Simulation summary

PtMgLiP (space group P6_3mc, No. 186) by PBE → E_f -0.6 eV per atom
IrLiF4 (space group P2/c, No. 13), nonmagnetic calculation by r2SCAN → E_f -2.1 eV per atom
Ni2Co2MgY (space group Imm2, No. 44) by r2SCAN → E_f -0.2 eV per atom
Cr3Rb2O6 (space group P-31m, No. 162) by PBE+U → E_f -2.1 eV per atom
thallium orthosilicate (space group P-3, No. 147) by r2SCAN → E_f -1.5 eV per atom
ThTlF5 (space group P2_1/m, No. 11) by r2SCAN → E_f -3.7 eV per atom
Sn3Ni2Hf3 (space group Amm2, No. 38) by PBE → E_f -0.4 eV per atom
Nb2Mo2Fe3 (space group P6/mmm) by PBE → E_f -0.1 eV per atom
Ce3Na4Cs5F18 (space group P2_1, No. 4) by r²SCAN+U → E_f -3.5 eV per atom
TaKCs2S4 (space group P2_12_12_1, No. 19) by r2SCAN → E_f -1.5 eV per atom
NbSBr (space group R3m, No. 160) by r2SCAN → E_f -1.3 eV per atom
Ir2Na4Cs4O9 (space group C2/m, No. 12) by r2SCAN → E_f -1.3 eV per atom
CuAu3S2 (space group P-1) by r2SCAN → E_f -0.1 eV per atom
BiTlF6 (space group R-3, No. 148) by PBE → E_f -1.9 eV per atom
Fe4MnB2P (space group I4/mcm, No. 140) by r2SCAN → E_f -0.3 eV per atom
ZrCsAsS (space group R3m, No. 160) by HSE06 → E_f -1.2 eV per atom